Si6Ge3CSn2 in P1, +3% biaxial strain in the (010) plane, other dimensions held
functional: GGA-PBEsol
average nearest-neighbour interatomic distance: 2.260 angstrom
shortest C nearest-neighbour distance: 1.984 angstrom
longest C–neighbour distance in the first coordination sphere: 2.115 angstrom

HfSSe, ultrathin sheet, +1.6% uniaxial strain along a shortest lattice vector, other dimensions held
functional: LDA
average nearest-neighbour interatomic distance: 2.548 angstrom
thickness between the outermost atoms: 3.163 angstrom
shortest Se nearest-neighbour distance: 2.631 angstrom
longest Se–neighbour distance in the first coordination sphere: 2.657 angstrom

tetragonal Sr2FeNiO6 in P4/mmm, #123, +2.25% shear strain between [001] and [100]
functional: GGA-PBE
average nearest-neighbour interatomic distance: 2.055 angstrom
shortest Ni nearest-neighbour distance: 1.927 angstrom
longest Ni–neighbour distance in the first coordination sphere: 1.942 angstrom

cubic perovskite BTO, on the lattice of PbTiO3
functional: GGA-PBE
average nearest-neighbour interatomic distance: 2.148 angstrom
average distance from the Ba site to its 12 nearest neighbors: 2.805 angstrom

trigonal CdMgSSe in P3m1, #156, +1.5% biaxial strain in the (0001) plane, other dimensions held
functional: GGA-PBE
average nearest-neighbour interatomic distance: 2.546 angstrom
shortest Mg nearest-neighbour distance: 2.481 angstrom
longest Mg–neighbour distance in the first coordination sphere: 2.613 angstrom

hexagonal Zr3Al3C5 in P6_3/mmc, #194, -4.5% biaxial strain in the (10-10) plane, other dimensions held
functional: r²SCAN
average nearest-neighbour interatomic distance: 2.074 angstrom
shortest Al nearest-neighbour distance: 1.889 angstrom
longest Al–neighbour distance in the first coordination sphere: 2.016 angstrom

rock salt lanthanum arsenide, -3.6% biaxial strain in the (001) plane, other dimensions held
functional: GGA-PBE
average nearest-neighbour interatomic distance: 2.985 angstrom
shortest As nearest-neighbour distance: 2.985 angstrom
longest As–neighbour distance in the first coordination sphere: 3.096 angstrom

cubic AlN (aluminum nitride) in F-43m, #216, +2% biaxial strain in the (111) plane, other dimensions held
functional: GGA-PBE
average nearest-neighbour interatomic distance: 1.920 angstrom
shortest N nearest-neighbour distance: 1.920 angstrom
longest N–neighbour distance in the first coordination sphere: 1.938 angstrom